Task: estimate the r2SCAN result for CeB4 (P4/mbm) (no spin).
Answer: calculated density 5.80 g cm⁻³, atomization energy per atom 6.41 eV atom⁻¹ and density of states at the Fermi energy 0.575 per eV per atom
Experiment gives CeB4 (P4/mbm) a density of 5.75 g/cm³.

Task: estimate the r2SCAN result for Ir2Si (Fm-3m).
Answer: shear modulus μ 68 GPa and Young's modulus 189 GPa

Q: What does r2SCAN give for ScMnBe4 (F-43m)?
A: The calculated density is 3.45 g cm⁻³, the energy above the convex hull of competing phases is 32 meV atom⁻¹, the atomization energy per atom is 3.91 eV atom⁻¹ and the density of states at the Fermi energy is 0.60 per eV per atom.

Q: What does r2SCAN give for Be2Mn (#194) (no spin)?
A: The atomic volume is 8.2 Å³/atom.

Q: What does HSE06 give for FeMo(SO4)3 (R3)?
A: The bandgap calculated with the HSE06 hybrid functional is 0.96 eV.

Task: estimate the r²SCAN+rVV10 result for GaSBr (#156).
Answer: net magnetization 0.00 μB per atom

Task: estimate the PBE result for Na2Mn3F8 (R-3m).
Answer: calculated minimum direct band gap 2.20 eV

Q: What does r2SCAN give for Be2ZrSi2 (#139)?
A: The calculated density is 4.07 g cm⁻³, the energy above the convex hull of competing phases is 296 meV atom⁻¹, the atomization energy per atom is 4.71 eV atom⁻¹ and the density of states at the Fermi energy is 0.34 per eV per atom.